Calculated properties

Formula	Space group	System	Theory	Remark	Result
(101) face of α-cristobalite (SiO₂) bearing 4.9 single silanols (≡Si–OH) per square nanometre	-	reaction Zn-O-H* + SiCl4 → Zn-O-SiCl3* + HCl (next cycle's ligand exchange; following O-H* + ZnMe2 → O-ZnMe* + CH4 and then O-ZnMe* + H2O → O-Zn(OH)* + CH4; the grafted Zn is bonded to one O and one OH of the surface), 1.63 nm² cell	transition-state theory on r2SCAN+rVV10	this method missed its lab check on barriers; a higher saddle may lie on the way; other bonds change too	decadic logarithm of the rate of passage over the barrier (s⁻¹ per empty site) starting from gas at 1 Torr and 100 °C 3.2; decadic logarithm of the rate of passage over the barrier (s⁻¹ per empty site) starting from gas at 1 Torr and 200 °C 2.7; decadic logarithm of the rate of passage over the barrier (s⁻¹ per empty site) starting from gas at 1 Torr and 300 °C 2.5; decadic logarithm of the rate of passage over the barrier (s⁻¹ per empty site) starting from gas at 1 Torr and 400 °C 2.3
Ge(111):H (1 H per top Ge)	-	etch step (*Ge)SiF3 + HF(g) → *GeH + SiF4(g) (HF breaking the last Si-Ge back bond), 1.25 nm² cell	r2SCAN+rVV10	its k-points omit Γ, so the gap may be too wide	highest occupied orbital energy of the initial slab on the absolute vacuum scale -5.08 eV; vacuum-aligned LUMO level of the starting slab -3.59 eV; slab HOMO energy vs. vacuum after reaction, with any gas-phase product removed -4.69 eV
an adatom of F on free-standing monolayer MoS2 (2H) under 2% biaxial compression	-	-	rev-vdW-DF2	not checked against measurements	defect formation energy in the neutral charge state, with the chemical potential set by F₂ gas -0.53 eV
fluorinated rutile SnO₂ (110) facet with 9.3 × 10¹⁴ F atoms/cm²	-	reaction Sn(py)* + 4 F* → Sn vacancy + SnF4(py)(g) (py = pyridine) at a top Sn atom (originally bonded to 5 O and 1 F), 1.29 nm² cell	HSE06-D3(BJ)//r2SCAN+rVV10	not checked against measurements; a state may be metastable; sensitive to the slab's thickness	E_des of the etch product 3.81 eV
bromellite (beryllium oxide)	-	F-for-O substitution complexed with a B-for-Be substitution, charge 0	DFT (r2SCAN)	such values missed their lab check	initial-state O 1s core-level binding energy shift relative to the pristine crystal for an atom 4.5 Å from the defect center -0.40 eV
MgO	Fm-3m	Ga on Mg's site next to N on O's site, in its lowest form at each charge	DFT (r2SCAN)	the pair may not be bound; the supercell may bias an open shell's anisotropy; not checked against measurements	(dE_f/dε_∥)_min over orientations, (001) biaxial strain, tension positive, q = +2, EF = E_VBM -95 meV/%; largest (most positive) strain derivative of the formation energy among defect orientations, (001) biaxial tension, charge state +2, Fermi level at the valence band maximum -66 meV/%; strain derivative of the defect formation energy for uniaxial stress along [110] (tensile strain positive), charge state +2, EF at the VBM, minimum over defect orientations -45 meV/%; max ∂E_form/∂ε for [110] uniaxial stress, tension positive, maximum taken over orientations, charge state q = +2, εF = VBM -31 meV/%
step SiH₃OCH(CH₃)₂* → CH₃CH(CH₃)O* + SiH₃* on the (131) surface of C54-TiSi₂ (a < b < c) with Si/Ti termination	-	-	r2SCAN+rVV10//rev-vdW-DF2	not checked against measurements	energy change of the surface reaction, each species adsorbed on its own -0.84 eV
dinickel silicide	Pnma, No. 62	randomly distributed C interstitials, 6.2 per 100 lattice sites	DFT (PBEsol)	-	typical nearest-neighbour C–C separation 4.31 Å; typical shortest C–Si distance for each C atom 1.84 Å; typical shortest C–Ni distance for each C atom 1.92 Å; typical nearest-neighbour Si–Si separation 3.03 Å; typical shortest Si–Ni distance for each Si atom 2.28 Å; typical nearest-neighbour Ni–Ni separation 2.53 Å
t-tellurium	-	interstitial Fe, with the pure elements as reservoirs	rev-vdW-DF2 with HSE06 band edges	an unsure finite-size correction; a lower state may be missing; not checked against measurements	E_form (EF at midgap) 1.19 eV; defect charge state q (EF at midgap) 1 e
protonolysis reaction NbCl₄F(g) + HF(g) → NbCl₃F₂(g) + HCl(g)	-	-	PBE0-D3(BJ)//ωB97X-D3(BJ)	the same calculation in ωB97M-V missed its lab check on transition metals' reaction enthalpies	enthalpy change of the reaction at 298 K -25.7 kJ mol⁻¹
zinc telluride	-	zinc–tellurium divacancy, in its lowest form at each charge	DFT (r2SCAN)	not checked against measurements	defect relaxation volume for q = 0 3.0 Å3; biaxial strain coefficient of the formation energy, (001) plane, tensile strain positive, charge state q = 0 -8 meV/%; strain derivative of the defect formation energy for uniaxial stress along [110] (tensile strain positive), charge state 0, minimum over defect orientations -12 meV/%; strain derivative of the defect formation energy for uniaxial stress along [110] (tensile strain positive), charge state 0, maximum over defect orientations 4 meV/%
AlN(101̄0) with OH and H coadsorbed one per site on all first-layer Al and N atoms respectively	-	band of the bend of NH bonded to three Al (the 3rd highest in wavenumber of 3 such; 2 modes per cell) at the reacting site after the step O-H* + MoO2Cl2 → O-MoO2Cl* + HCl, 0.9 nm² cell	r2SCAN+rVV10	the product may have lower forms	harmonic wavenumber of the lowest mode in the band 867 cm⁻¹; harmonic vibrational frequency of the band's highest mode 900 cm⁻¹; harmonic wavenumber for polarization perpendicular to the surface 886 cm⁻¹; ω_harm (E ∥ surface) 894 cm⁻¹
CoCp(CO)2 adsorbed on aminated monoclinic HfO2(001), with 3.8 bridging NH2 and 3.8 bridging OH per nm²	-	coverage 0.95 per nm², intact	RPBE-D3//r2SCAN+rVV10	not checked against measurements; the surface is metastable, as it has a lower form; at best metastable, as a reacted form is lower in r2SCAN+rVV10	ΔE_ads (negative means binding) -0.63 eV
a Ga vacancy near the interface of HfO2 on GaAs(110)	-	7.1 Å into the GaAs from interface 2, the lower (110) face of GaAs against HfO2, at a site bonded to 4 As	HISS	one site in one model; the defect moves or rebonds away from this site; the same calculation in HSE06 missed its lab check	thermodynamic charge transition level ε(+3/+1) referenced to the GaAs valence band maximum 0.27 eV; thermodynamic charge transition level ε(+1/-2) referenced to the GaAs valence band maximum 0.58 eV
Ga dangling bond with three N back-bonds plus an added Cl atom near the interface between Si₃N₄ and the polar faces of Al₀.₂₅Ga₀.₇₅N	-	0.6 Å into the Al0.25Ga0.75N from interface 1, the metal face, (0001), of Al0.25Ga0.75N against Si3N4	DFT (r2SCAN)	one site in one model; shallow levels aren't counted; a lower structure may be missing; the passivant also bonds to other atoms; the carrier is trapped on other atoms nearby	charge state with minimum formation energy at the Al₀.₂₅Ga₀.₇₅N VBM 1 e; q (EF at Al₀.₂₅Ga₀.₇₅N CBM) 0.00 e
Au_4/TiO₂(110) (rutile, clean surface)	-	unreacted with the surface	r2SCAN+rVV10	this method missed its lab check; depends on the slab's thickness	heaped or upright minus flat-lying energy difference 0.58 eV
decomposition of surface-bound Si₂H₆ to surface-bound SiH₃SiH₂ and H on Si-terminated PtSi(011) (b < a < c) bearing an Cl precoverage of 6.3 per nm²	-	1.58 nm² cell	rev-vdW-DF2	-	length of the breaking Si-H bond in the transition state 1.92 Å; abs(ν_imag) at the TS, rigid slab 185 cm⁻¹; q_Bader(ads) at the TS 0.33 e; zero-point energy correction to the forward activation energy -0.03 eV
4H-silicon carbide	-	O-for-C substitution complexed with a Ge-for-Si substitution, 4H polytype, charge +1, spin 1/2, on the hexagonal site of C and the quasi-cubic site of Si, about Cs symmetry, nucleus: Ge with 3 C at 1.93 Å, part of the defect and with the most spin	hybrid DFT (HSE06)	the isotropic part lacks core polarization	⁷³Ge hyperfine principal value A1 (ordered by increasing magnitude) -172 MHz; germanium-73 hyperfine tensor eigenvalue with the middle absolute value -172 MHz; germanium-73 hyperfine interaction along the principal axis of strongest coupling -252 MHz
HfO2/SiO2 on Si0.75Ge0.25(001) strained to Si	-	Ge atom (bonded to 3 Si at 2.40 to 2.48 Å; 2.0 Å from the defect's centre; 7.4 Å into the Si0.75Ge0.25 from the Si0.75Ge0.25/SiO2 interface at the channel's lower face) at a Si vacancy (charge -1; spin moment 1 μB; 7.3 Å into the Si0.75Ge0.25 from the Si0.75Ge0.25/SiO2 interface at the channel's upper face) in a stack	hybrid DFT (HSE06)	one small model of the interface; the alloy is an ordered stand-in	germanium partial atomic charge (IAO scheme, ground state) -0.23 e
amorphous InGaZnO4 of low density (4.75 g/cm³)	-	O atom (bonded to 1 In and 2 Ga; 2.98 Å from the defect) at an O vacancy with one H 4.3 Å away (charge +1; as H on metal; the missing O was bonded to 2 In and 1 Ga; the metals nearest to the vacant site are Ga at 1.9 Å, In at 2.4 Å, In at 2.9 Å, Zn at 3.3 Å and Zn at 4.0 Å)	DFT (r2SCAN)	such values missed their lab check; a learned potential made the glass	¹⁷O C_Q 4.81 MHz; EFG asymmetry parameter η 0.19
β-silicon nitride	-	Si on the N site complexed with a Hf-for-Si substitution, charge -2, spin 1/2, on the N site with 3 Si at a mean 1.74 Å, about C1 symmetry, nucleus: N with 3 Si at 1.70 to 1.81 Å, 4.16 Å from the atom with the most spin	hybrid DFT (HSE06)	-	p contribution to the site's PAW-sphere spin magnetisation 0.026 electrons
C-type scandium oxide	-	N-for-O substitution, net spin 1 μB at charge +2 and 0 μB at charge +1	DFT (r2SCAN)	-	mass-weighted structural difference ΔQ = (Σ mi ΔR_i²)^½ between charge states +2 and +1 1.65 amu^½ Å; largest atomic displacement between the +2 and +1 charge states 0.13 Å
hafnium silicate	I4₁/amd, No. 141	Cu-for-Hf substitution, charge -1, spin 1, about C2v symmetry, nucleus: Si with 4 O at 1.61 to 1.63 Å, 2.67 Å from the atom with the most spin	hybrid DFT (HSE06)	the isotropic part lacks core polarization	weakest principal silicon-29 hyperfine coupling 9.90 MHz; ²⁹Si hyperfine parameter A2 (principal values ordered by magnitude) 9.97 MHz; ²⁹Si principal hyperfine coupling constant of largest magnitude 11.9 MHz
the reaction cyclo[C(CH3)(SiI3)CHCHCHCH]* → cyclo[C(CH3)(SiI2)CHCHCHCH]* + I* on Si-terminated ZrSi2(021) (axes c < a < b)	-	-	RPBE//rev-vdW-DF2	the reactant is unbound in this method, so this means little	forward activation barrier from the adsorbed reactant 0.40 eV